Simulation summary

Y5TiAs6 (#12) was studied in r2SCAN meta-GGA, where its abs. cross section per particle volume (small sphere in water, 400–700 nm) equals 13 μm²/μm³ and its abs. cross section per particle volume (small sphere in water, 700–1350 nm) equals 5.2 μm²/μm³.

Within r2SCAN meta-GGA, Ti2TaMo2 (R-3m) is found to have an abs. cross section per particle volume (small sphere in water, 400–700 nm) of 11 μm²/μm³ and an abs. cross section per particle volume (small sphere in water, 700–1350 nm) of 4.3 μm²/μm³.

Ti2MoC2 (C2/m) was studied in r2SCAN meta-GGA, where its abs. cross section per particle volume (small sphere in water, 400–700 nm) equals 14 μm²/μm³ and its abs. cross section per particle volume (small sphere in water, 700–1350 nm) equals 5.8 μm²/μm³.

Within r2SCAN meta-GGA, Ho4IrIn (F-43m) is found to have an abs. cross section per particle volume (small sphere in water, 400–700 nm) of 15 μm²/μm³ and an abs. cross section per particle volume (small sphere in water, 700–1350 nm) of 5.6 μm²/μm³.